DFT results

1. Nd2Ga2Sb in R-3m: DFT-r2SCAN (remark: 4f moments left out) net magnetic moment μ 0.00 μ_B/atom